DFT results

clean (110) surface of RuO2, reaction H2 → H* + H*, 1.18 nm² cell, gas at 10 Pa by transition-state theory on rev-vdW-DF2//r²SCAN+rVV10 (remark: r2SCAN+rVV10 missed its lab check on barriers; its electronic state is in doubt; r2SCAN+rVV10's magnetism here may be an artefact; the product can fall back, so it assumes a further step that takes 1 s) → log10 of the net rate per site in s⁻¹ at 150 °C, ignoring competing reactions -0.9, log10 of the net rate per site in s⁻¹ at 250 °C, ignoring competing reactions -2.7, log10 of the net rate per site in s⁻¹ at 350 °C, ignoring competing reactions -4.0, log10 of the net rate per site in s⁻¹ at 450 °C, ignoring competing reactions -4.9
amorphous SiO2 with 4.1 OH/nm², reaction O-[C3H9Si]* + AlMe3 → O-AlMe2* + [C3H9Si]Me (AlMe3 = trimethylaluminium) at a full inhibitor layer of (dimethylamino)trimethylsilane (bound by SiMe3(NMe2) + H* → SiC3H9* + C2H7N; 2.8 per nm²), 1.45 nm² cell, gas at 10 Pa by transition-state theory on r²SCAN+rVV10 (remark: not checked against measurements; one patch of a glass that a learned potential made; the slab has a lower form; with estimated vibrations) → log10 of the net rate per site in s⁻¹ at 150 °C, ignoring competing reactions -18.1, log10 of the net rate per site in s⁻¹ at 250 °C, ignoring competing reactions -15.3, log10 of the net rate per site in s⁻¹ at 350 °C, ignoring competing reactions -13.4
pristine Cu(111), reaction C4H10O3P* → C4H9* + HO3P* at a full inhibitor layer of butylphosphonic acid (bound by BuPO3H2 → PC4H10O3* + ½ H2; 5.4 per nm²), 1.48 nm² cell by transition-state theory on rev-vdW-DF2//r²SCAN+rVV10 (remark: r2SCAN+rVV10 missed its lab check on layers' densities and losses; a higher saddle may lie on the way; a surface atom is also pulled from its site; faster ways of decomposing weren't searched; other bonds change too; the product can fall back, so it assumes a further step that takes 1 s; the products may lie far above their lowest places; with estimated vibrations) → log10 of the net rate per site in s⁻¹ at 150 °C, ignoring competing reactions -30.2, log10 of the net rate per site in s⁻¹ at 250 °C, ignoring competing reactions -24.5, log10 of the net rate per site in s⁻¹ at 350 °C, ignoring competing reactions -20.5, log10 of the net rate per site in s⁻¹ at 450 °C, ignoring competing reactions -17.7
amorphous HfO2 with a surface F density of 6.7 nm⁻², reaction F* + SiMe3(NMe2) → NMe2* + SiMe3F (SiMe3(NMe2) = (dimethylamino)trimethylsilane), 1.19 nm² cell, gas at 10 Pa by transition-state theory on ωB97M-V//r²SCAN+rVV10 (remark: r2SCAN+rVV10 missed its lab check on sticking probabilities; one patch of a glass that a learned potential made; the slab has a lower form) → log10 of the net rate per site in s⁻¹ at 150 °C, ignoring competing reactions -6.9, log10 of the net rate per site in s⁻¹ at 250 °C, ignoring competing reactions -3.6, log10 of the net rate per site in s⁻¹ at 350 °C, ignoring competing reactions -3.3, log10 of the net rate per site in s⁻¹ at 450 °C, ignoring competing reactions -3.1
amorphous Ta2O5 with 4.7 OH/nm², reaction Hf(OtBu)4 → Hf(OtBu)3* + OtBu* (Hf(OtBu)4 = tetrakis(tert-butoxo)hafnium), 1.27 nm² cell, gas at 10 Pa by transition-state theory on ωB97M-V//r²SCAN+rVV10 (remark: r2SCAN+rVV10 missed its lab check on sticking probabilities; crowded by its periodic images; one patch of a glass that a learned potential made; the product can fall back, so it assumes a further step that takes 1 s; the slab has a lower form; with estimated vibrations) → log10 of the net rate per site in s⁻¹ at 150 °C, ignoring competing reactions -4.8, log10 of the net rate per site in s⁻¹ at 250 °C, ignoring competing reactions -4.3, log10 of the net rate per site in s⁻¹ at 350 °C, ignoring competing reactions -4.0, log10 of the net rate per site in s⁻¹ at 450 °C, ignoring competing reactions -4.7
amorphous Al2O3 with 7.2 OH/nm², reaction [C2H3O2]* + Mo(CO)6 → [C2H3O2]Mo(CO)5* + CO at a full inhibitor layer of acetic acid (bound by AcOH + OH* → C2H3O2* + H2O; 5.4 per nm²), less one molecule per cell,, 1.11 nm² cell, gas at 10 Pa by transition-state theory on r²SCAN+rVV10 (remark: not checked against measurements; one patch of a glass that a learned potential made; the reference layer relaxed to a lower form; the slab has a lower form; with estimated vibrations) → log10 of the net rate per site in s⁻¹ at 150 °C, ignoring competing reactions -7.2, log10 of the net rate per site in s⁻¹ at 250 °C, ignoring competing reactions -5.9, log10 of the net rate per site in s⁻¹ at 350 °C, ignoring competing reactions -5.0
pristine Mo(110), reaction Mo(CO)6 → Mo(CO)5* + CO* at a full inhibitor layer of 1-hexyne (bound by BuCCH → C6H9* + ½ H2; 5.9 per nm²), 1.54 nm² cell, gas at 10 Pa by transition-state theory on rev-vdW-DF2//r²SCAN+rVV10 (remark: not checked against measurements; from a constrained structure, not a true saddle; the final products' energy is unknown; with estimated vibrations) → log10 of the net rate per site in s⁻¹ at 150 °C, ignoring competing reactions -69.8, log10 of the net rate per site in s⁻¹ at 250 °C, ignoring competing reactions -57.2, log10 of the net rate per site in s⁻¹ at 350 °C, ignoring competing reactions -48.6
bare TiN(100), reaction PhNMe2 → C8H10N* + H* (by C-H scission, with the H going to the surface's N; PhNMe2 = N,N-dimethylaniline), 1.16 nm² cell, gas at 10 Pa by transition-state theory on optB88-vdW//r²SCAN+rVV10 (remark: r2SCAN+rVV10 missed its lab check on sticking probabilities; the product can fall back, so it assumes a further step that takes 1 s; with estimated vibrations) → log10 of the net rate per site in s⁻¹ at 150 °C, ignoring competing reactions -14.3, log10 of the net rate per site in s⁻¹ at 250 °C, ignoring competing reactions -13.3, log10 of the net rate per site in s⁻¹ at 350 °C, ignoring competing reactions -13.6, log10 of the net rate per site in s⁻¹ at 450 °C, ignoring competing reactions -13.7
pristine Ru(0001), reaction Hf(NMe2)4 → C8H23HfN4* + H* (by C-H scission; Hf(NMe2)4 = tetrakis(dimethylamido)hafnium) at a full inhibitor layer of 1,2,4-triazole (bound by triazole → C2H3N3*; 3.8 per nm²), 1.57 nm² cell, gas at 10 Pa by transition-state theory on rev-vdW-DF2//r²SCAN+rVV10 (remark: not checked against measurements; assumes that the H is carried off; with estimated vibrations) → log10 of the net rate per site in s⁻¹ at 150 °C, ignoring competing reactions -3.7, log10 of the net rate per site in s⁻¹ at 250 °C, ignoring competing reactions -4.3, log10 of the net rate per site in s⁻¹ at 350 °C, ignoring competing reactions -4.6
hydroxylated m-ZrO2(-111) with 4.5 bridging OH/nm², reaction [C4H10O3P]H* + Hf(NMe2)4 → [C4H10O3P]Hf(NMe2)3* + HNMe2 (Hf(NMe2)4 = tetrakis(dimethylamido)hafnium) at a full inhibitor layer of butylphosphonic acid (bound by BuPO3H2 + OH* → PC4H10O3* + H2O; 4.5 per nm²), less one molecule per cell,, 1.33 nm² cell, gas at 10 Pa by transition-state theory on HSE06-D3(BJ)//r²SCAN+rVV10 (remark: not checked against measurements; a chelated product may be lower; from a constrained structure, not a true saddle; the reference layer relaxed to a lower form; the top may be a constrained point on the way into the layer; with estimated vibrations) → log10 of the net rate per site in s⁻¹ at 150 °C, ignoring competing reactions -0.2, log10 of the net rate per site in s⁻¹ at 250 °C, ignoring competing reactions -1.8, log10 of the net rate per site in s⁻¹ at 350 °C, ignoring competing reactions -2.8
amorphous Si3N4 with 4.3×10¹⁴ cm⁻² NH2 and 4.3×10¹⁴ cm⁻² NH, reaction N-H* + MoCl5 → N-MoCl4* + HCl at a full inhibitor layer of dichlorodimethylsilane (bound by SiMe2Cl2 + H* → SiC2H6Cl* + HCl; 2.6 per nm²), 1.16 nm² cell, gas at 10 Pa by transition-state theory on rev-vdW-DF2//r²SCAN+rVV10 (remark: not checked against measurements; from a constrained structure, not a true saddle; its edge-sharing tetrahedra may be unusually reactive; its electronic state is in doubt; one patch of a glass that a learned potential made; the slab has a lower form; with estimated vibrations) → log10 of the net rate per site in s⁻¹ at 250 °C, ignoring competing reactions -6.9, log10 of the net rate per site in s⁻¹ at 400 °C, ignoring competing reactions -5.8, log10 of the net rate per site in s⁻¹ at 550 °C, ignoring competing reactions -5.1
bare WC(0001), ending in W, reaction MoCl5 → MoCl4* + Cl* at a full inhibitor layer of aniline (bound by aniline → C6H6N* + ½ H2; 3.4 per nm²), 0.88 nm² cell, gas at 10 Pa by transition-state theory on optB88-vdW//r²SCAN+rVV10 (remark: not checked against measurements; each molecule is taken to wait as the bound ion; from a constrained structure, not a true saddle; other bonds change too; the adsorbed precursor is ionized, so this holds only at about one per cell; the top may be a constrained point on the way into the layer; with estimated vibrations) → log10 of the net rate per site in s⁻¹ at 250 °C, ignoring competing reactions 2.3, log10 of the net rate per site in s⁻¹ at 400 °C, ignoring competing reactions 3.9, log10 of the net rate per site in s⁻¹ at 550 °C, ignoring competing reactions 4.0
pristine W(110), reaction [C5H14NSi]* + Hf(NEtMe)4 → NEtMe* + [C5H14NSi]Hf(NEtMe)3* (Hf(NEtMe)4 = tetrakis(ethylmethylamido)hafnium) at a full inhibitor layer of (dimethylamino)trimethylsilane (bound by SiMe3(NMe2) → SiC5H14N* + ½ H2; 2.0 per nm²), 1.48 nm² cell, gas at 10 Pa by transition-state theory on r²SCAN+rVV10 (remark: not checked against measurements; from a constrained structure, not a true saddle; the final products' energy is unknown; with estimated vibrations) → log10 of the net rate per site in s⁻¹ at 150 °C, ignoring competing reactions -26.5, log10 of the net rate per site in s⁻¹ at 250 °C, ignoring competing reactions -22.9, log10 of the net rate per site in s⁻¹ at 350 °C, ignoring competing reactions -20.3
Si0.5Ge0.5(100)-(2×1), with one H on each dimer atom, reaction Ge-H* + HfCl4 → Ge-HfCl3* + HCl, 1.22 nm² cell, gas at 10 Pa by transition-state theory on optB88-vdW//r²SCAN+rVV10 (remark: r2SCAN+rVV10 missed its lab check on sticking probabilities; one random arrangement of the alloy; with estimated vibrations) → log10 of the net rate per site in s⁻¹ at 150 °C, ignoring competing reactions -9.8, log10 of the net rate per site in s⁻¹ at 250 °C, ignoring competing reactions -7.8, log10 of the net rate per site in s⁻¹ at 350 °C, ignoring competing reactions -6.5, log10 of the net rate per site in s⁻¹ at 450 °C, ignoring competing reactions -5.4
amorphous TiO2 with 4.1 OH per nm², reaction O-H* + HfCl4 → O-HfCl3* + HCl at a full inhibitor layer of (dimethylamino)trimethylsilane (bound by SiMe3(NMe2) + H* → SiC3H9* + C2H7N; 3.4 per nm²), less one molecule per cell,, 1.46 nm² cell, gas at 10 Pa by transition-state theory on rev-vdW-DF2//r²SCAN+rVV10 (remark: not checked against measurements; one patch of a glass that a learned potential made; with estimated vibrations) → log10 of the net rate per site in s⁻¹ at 150 °C, ignoring competing reactions 3.6, log10 of the net rate per site in s⁻¹ at 250 °C, ignoring competing reactions 3.8, log10 of the net rate per site in s⁻¹ at 350 °C, ignoring competing reactions 3.1
pristine Co(0001), reaction SiMe3(NMe2) → C5H14NSi* + H* (by C-H scission; SiMe3(NMe2) = (dimethylamino)trimethylsilane), 0.84 nm² cell, gas at 10 Pa by transition-state theory on r²SCAN+rVV10 (remark: this method missed its lab check on sticking probabilities; assumes that the H is carried off) → log10 of the net rate per site in s⁻¹ at 150 °C, ignoring competing reactions 4.3, log10 of the net rate per site in s⁻¹ at 250 °C, ignoring competing reactions 3.9, log10 of the net rate per site in s⁻¹ at 350 °C, ignoring competing reactions 3.3, log10 of the net rate per site in s⁻¹ at 450 °C, ignoring competing reactions 2.9